DFT results

r2SCAN+rVV10 run on parallel bilayer of CdCl2 on SnSe2 with its upper layer shifted 7/12 of the cell's long diagonal from AbC CaB stacking, bottom-up stacking notation with anions in capitals, lattice-matched by strain, the AbC AbC registry lies at 1/3 (remark: not checked against measurements) finished: total energy relative to the AbC AbC-stacked bilayer = 8.02 meV per unit cell, distance from the top atomic plane of the lower layer to the bottom atomic plane of the upper layer = 3.207 Å, potential step ΔV (upper minus lower vacuum) = 52.1 mV
DFT-PBEsol run on bare Co(0001), band of the in-plane vibration of H bonded to three Co (the higher in wavenumber of 2 such; one mode per cell) at the reacting site after the step EtSH → SEt* + H* (EtSH dissociates at a bond to H), 0.8 nm² cell (remark: not checked against measurements; the product may have lower forms) finished: IR intensity per cell with the field normal to the surface = 0.0 km/mol